First-principles data

Calculations on the removal of one surface atom as AsO(g) on GaAs (110) surface, bare before adsorption, with 17.7 × 10¹⁴ O atoms/cm² adsorbed (periodic surface cell, 1.35 nm² in area) with RPBE//r2SCAN+rVV10 (remark: not checked against measurements; a rebuilt layer, which a real surface needn't reach; an upper bound) yield an energy cost of removal at the easiest site found, with any ligands abstracted from the surface of 2.55 eV. With r2SCAN+rVV10, we obtain for the removal of one surface atom as ZrBr(g) on initially bare ZrN(100), after adsorbing 2.4 Br per nm² (0.84 nm² cell) (remark: not checked against measurements; an upper bound) an energy cost of removal at the easiest site found, with any ligands abstracted from the surface of 8.54 eV. Calculations on the removal of one surface atom as H2O(g) on (1-102)-oriented α-Al2O3 with 12.3 HF/nm² adsorbed on a previously adsorbate-free surface (periodic surface cell, 1.22 nm² in area) with RPBE//r2SCAN+rVV10 (remark: not checked against measurements; a rebuilt layer, which a real surface needn't reach; an upper bound) yield an energy cost of removal at the easiest site found, with any ligands abstracted from the surface of 0.43 eV. Calculations on the removal of one surface atom as SiF4(g) on initially bare Si(111), with adatoms and rest atoms (2×2), after adsorbing 5.2 F per nm² (1.53 nm² cell) with r2SCAN+rVV10 (remark: not checked against measurements; a rebuilt layer, which a real surface needn't reach; an upper bound) yield an energy cost of removal at the easiest site found, with any ligands abstracted from the surface of 2.31 eV. With RPBE//r2SCAN+rVV10, we obtain for the removal of one surface atom as Nb(g) on initially bare Nb(110), after adsorbing 9.8 N per nm² (0.92 nm² cell) (remark: not checked against measurements; a rebuilt layer, which a real surface needn't reach; an upper bound) an energy cost of removal at the easiest site found, with any ligands abstracted from the surface of 6.61 eV. With r2SCAN+rVV10, we obtain for the removal of one surface atom as InI(g) on InP (110) surface, bare before adsorption, with 5.4 × 10¹⁴ I atoms/cm² adsorbed (periodic surface cell, 1.47 nm² in area) (remark: not checked against measurements; a rebuilt layer, which a real surface needn't reach; an upper bound) an energy cost of removal at the easiest site found, with any ligands abstracted from the surface of 2.59 eV. With rev-vdW-DF2//r2SCAN+rVV10, we obtain for the removal of one surface atom as ZrF4(g) on HF-exposed hydroxylated m-ZrO2(001) (starting surface 7.5 bridging OH/nm², HF uptake 3.7 per nm²) (periodic surface cell, 1.07 nm² in area) (remark: not checked against measurements; an upper bound) an energy cost of removal at the easiest site found, with any ligands abstracted from the surface of 4.97 eV. With RPBE//r2SCAN+rVV10, we obtain for the removal of one surface atom as AlCl3(g) on AlN(10-10) terminated by one NH2 per top Al and one H per top N, loaded with 8.6 HCl/nm² (periodic surface cell, 0.93 nm² in area) (remark: not checked against measurements; a rebuilt layer, which a real surface needn't reach; an upper bound) an energy cost of removal at the easiest site found, with any ligands abstracted from the surface of 1.46 eV. With RPBE//r2SCAN+rVV10, we obtain for the removal of one surface atom as H2O(g) on rutile-type GeO2(110) slab with 1.9 HCl per nm² adsorbed on its originally bare surface (periodic surface cell, 1.07 nm² in area) (remark: not checked against measurements; an upper bound; sensitive to the slab's thickness) an energy cost of removal at the easiest site found, with any ligands abstracted from the surface of 2.83 eV. With rev-vdW-DF2//r2SCAN+rVV10, we obtain for the removal of one surface atom as RhF3(g) on bare Rh(100) following fluorine adsorption, 7.0 × 10¹⁴ cm⁻² F added (periodic surface cell, 1.15 nm² in area) (remark: not checked against measurements; an upper bound) an energy cost of removal at the easiest site found, with any ligands abstracted from the surface of 5.73 eV.